Calculated properties

Ag5PS4Br2 (Amm2) / r2SCAN shifted to the HSE06 gap / refractive index at 589 nm (along a): 2.52 / refractive index at 589 nm (along b): 2.57 / refractive index at 589 nm (along c): 2.48
OsSrTeO6 (P312, #149) / r2SCAN shifted to the HSE06 gap / refractive index at 589 nm (across c): 2.29 / refractive index at 589 nm (along c): 2.09
magnesium boron nitride (P63/m, #176) / r2SCAN shifted to the HSE06 gap / refractive index at 589 nm (across c): 2.29 / refractive index at 589 nm (along c): 2.04
C14H6Cl2F4N6 (P21/c) / r2SCAN+rVV10 shifted to the HSE06 gap / refractive index at 589 nm (along b): 1.94 / refractive index at 589 nm (at 6° from a): 1.94 / refractive index at 589 nm (nearly perpendicular to the ab plane): 2.99